Rh4Pt3Sn (C2/m, No. 12) by DFT-r2SCAN → tin electric field gradient (V_zz) -4.17 ×10²¹ V/m², asymmetry parameter of the electric field gradient at Sn 0.17
Fe6BC (Pmc21) by DFT-r2SCAN → boron electric field gradient (V_zz) 0.40 ×10²¹ V/m², asymmetry parameter of the electric field gradient at B 0.90, B quadrupolar coupling magnitude 0.395 MHz, highest B NQR frequency 0.223 MHz, carbon electric field gradient (V_zz) -0.80 ×10²¹ V/m², asymmetry parameter of the electric field gradient at C 0.57
RbTlUBr6 (P-31c, No. 163) by r2SCAN+U → bromine electric field gradient (V_zz) 8.83 ×10²¹ V/m², asymmetry parameter of the electric field gradient at Br 0.76, Br quadrupolar coupling magnitude 65.9 MHz, highest Br NQR frequency 36.0 MHz
YCu3Zn (I4mm, No. 107) by DFT-r2SCAN → yttrium electric field gradient (V_zz) 3.12 ×10²¹ V/m², asymmetry parameter of the electric field gradient at Y 0.00, zinc electric field gradient (V_zz) -2.38 ×10²¹ V/m², asymmetry parameter of the electric field gradient at Zn 0.00, Zn quadrupolar coupling magnitude 7.02 MHz, highest Zn NQR frequency 2.10 MHz
La3GeSb (Cmcm, No. 63) by r2SCAN+rVV10 → germanium electric field gradient (V_zz) 5.33 ×10²¹ V/m², asymmetry parameter of the electric field gradient at Ge 0.05, Ge quadrupolar coupling magnitude 25.3 MHz, highest Ge NQR frequency 4.21 MHz, antimony electric field gradient (V_zz) -7.84 ×10²¹ V/m², asymmetry parameter of the electric field gradient at Sb 0.52
CaMg3Ni2 (P6/mmm) by DFT-r2SCAN → nickel electric field gradient (V_zz) -1.85 ×10²¹ V/m², asymmetry parameter of the electric field gradient at Ni 0.31, Ni quadrupolar coupling magnitude 7.25 MHz, highest Ni NQR frequency 3.68 MHz
AgInBi (Immm) by r2SCAN+rVV10 → silver electric field gradient (V_zz) -2.99 ×10²¹ V/m², asymmetry parameter of the electric field gradient at Ag 0.07, indium electric field gradient (V_zz) 7.17 ×10²¹ V/m², asymmetry parameter of the electric field gradient at In 0.66, In quadrupolar coupling magnitude 134 MHz, highest In NQR frequency 21.5 MHz
Hf4ZnC2S (P-6m2, No. 187) by DFT-r2SCAN → zinc electric field gradient (V_zz) -12.5 ×10²¹ V/m², asymmetry parameter of the electric field gradient at Zn 0.00, Zn quadrupolar coupling magnitude 36.7 MHz, highest Zn NQR frequency 11.0 MHz, carbon electric field gradient (V_zz) 0.30 ×10²¹ V/m², asymmetry parameter of the electric field gradient at C 0.00
KLiRhF5 (C2/c, No. 15) by DFT-r2SCAN → potassium electric field gradient (V_zz) 3.03 ×10²¹ V/m², asymmetry parameter of the electric field gradient at K 0.22, K quadrupolar coupling magnitude 4.41 MHz, highest K NQR frequency 2.22 MHz, lithium electric field gradient (V_zz) 0.053 ×10²¹ V/m², asymmetry parameter of the electric field gradient at Li 0.65
Sr3Ca4Ag4 (Immm) by DFT-r2SCAN → calcium electric field gradient (V_zz) 0.53 ×10²¹ V/m², asymmetry parameter of the electric field gradient at Ca 0.57, Ca quadrupolar coupling magnitude 0.526 MHz, highest Ca NQR frequency 0.109 MHz
RbK3Mo2O8 (P-3m1, No. 164) by DFT-r2SCAN → rubidium electric field gradient (V_zz) -10.5 ×10²¹ V/m², asymmetry parameter of the electric field gradient at Rb 0.00, Rb quadrupolar coupling magnitude 33.8 MHz, highest Rb NQR frequency 16.9 MHz, molybdenum electric field gradient (V_zz) -3.22 ×10²¹ V/m², asymmetry parameter of the electric field gradient at Mo 0.00
RbLuGeSe3 (P2_1/m, No. 11) by r2SCAN+rVV10 → rubidium electric field gradient (V_zz) -3.60 ×10²¹ V/m², asymmetry parameter of the electric field gradient at Rb 0.39, Rb quadrupolar coupling magnitude 11.6 MHz, highest Rb NQR frequency 5.95 MHz, lutetium electric field gradient (V_zz) 0.94 ×10²¹ V/m², asymmetry parameter of the electric field gradient at Lu 0.73